Simulation summary

DFT (r2SCAN) run on Zr2Sn in Pnma, (210) surface finished: surface energy = 1.50 J/m²
DFT (r2SCAN) run on CuAl2-type diiron boride finished: density = 7.41 g/cm³, energy above competing phases = -28 meV/atom, cohesive energy = 5.42 eV/atom, states at Fermi level = 0.51 per eV per atom; vs experiment: density 7.3 g/cm³ (298 K)
DFT (r2SCAN) run on Ba3Si2O7 in R-3c, No. 167 finished: shear modulus = 23 GPa, Young's modulus = 59 GPa
r²SCAN+U run on Zn3RuW4O16 in P2/c, No. 13 finished: formation energy = -1.98 eV per atom
r²SCAN+rVV10 run on CuSn2S4 in P4332, No. 212 finished: shear modulus = 26 GPa, Young's modulus = 69 GPa
DFT (r2SCAN) run on LiAgSe in F-43m finished: volume = 20.1 Å³ per atom
DFT (r2SCAN) run on Ta4PtZn2(10-11) surface in P6/mmm, No. 191 finished: surface energy = 2.50 J/m²
r²SCAN+rVV10 run on LaAg2AlS4 in I222, No. 23 finished: theoretical least direct gap = 0.92 eV